DFT results

When DyOCl (P4/nmm) is calculated with DFT (PBE), the formation energy is -3.09 eV/atom. In the lab, it shows a formation enthalpy of -978 kJ/mol (298 K).

When cubic perovskite cesium cadmium fluoride (Pm-3m) is calculated with the RPA on the volume (on PBE's orbitals), the volume by the RPA is 17.87 Å³ per atom.

We ran DFT (r2SCAN) on LiRh2Tl (Fm-3m) and found that its volume is 15.4 Å³/atom.

When Rb2PoCl6 (P4_2/m) is calculated with r²SCAN+rVV10, the volume is 35.8 Å³/atom.

When Ni5V2O8F4 (C2/m) is calculated with r²SCAN+rVV10, the formation energy is -2.08 eV/atom.

When ThTl2PbPo4 (P2/m) is calculated with hybrid DFT (HSE06), the computed least direct gap is 1.17 eV.

When RbSnIBr2 (P4/mbm) is calculated with r²SCAN+rVV10, the formation energy is -1.20 eV/atom.

When bismuth sodium titanate (R-3) is calculated with a learned potential, on a structure that the potential relaxed and DFT didn't, the volume by a learned potential, on a structure that it relaxed and DFT didn't is 13.28 Å³ per atom, the formation energy by a learned potential, on a structure that it relaxed and DFT didn't is -2.565 eV per atom and the energy above rivals by a learned potential, on a structure that it relaxed and DFT didn't is 35 meV per atom.

We ran DFT (r2SCAN) on CeIr5Si2 (Immm) and found that its density is 15.11 g/cm³, its energy above competing phases is -7 meV/atom, its cohesive energy is 6.89 eV/atom and its states at Fermi level is 0.63 per eV per atom.

When K2CoO3 (C2/m) is calculated with r²SCAN+rVV10, the formation energy is -1.48 eV/atom.

We ran r²SCAN+rVV10 on KLiN (I4/mmm) (NSP calculation) and found that its volume is 13.8 Å³/atom.

We ran DFT (PBE) on AgO (Pm-3n) and found that its net magnetic moment is 0.00 μB/atom.

When Cs2ZrAs2 (Ibam) is calculated with r²SCAN+rVV10, the density is 4.26 g/cm³, the energy above competing phases is -7 meV/atom and the cohesive energy is 3.62 eV/atom.

When SrNdFeO4 (Cmcm) is calculated with r²SCAN+U, the mass that the first step gives off as O2 is 2.3 %.

We ran DFT (PBE) on BaSO4 (P21/m) and found that its computed band gap is 5.87 eV.

When CeFeSi (P4/nmm) is calculated with DFT (r2SCAN), the formation energy is -0.47 eV/atom.